First-principles data

crystal; symmetry; method; formation energy [eV per atom]
MnBe2; P63/mmc; r²SCAN; -0.24
BaNiAl4; Cmcm; r²SCAN; -0.26
BaMnS2; Pnma; r2SCAN+rVV10; -1.83
La2Ni4CuB4; C2/m; r²SCAN; -0.46
Sc2BC2; I4/mmm; r²SCAN; -0.69
YInN2; Pna21; HSE06; -0.76
MgAl2GeN4; I-42m; r2SCAN+rVV10; -1.20
Sr2CaLa2Zr3O12; P1; r²SCAN; -3.61
ScSbS3; P21/m; r2SCAN+D4; -1.22
YSnF7; P21; r2SCAN0; -3.60
La4PtIn12; Im-3m; r²SCAN; -0.65
SrNiRh; Imma; r²SCAN; -0.14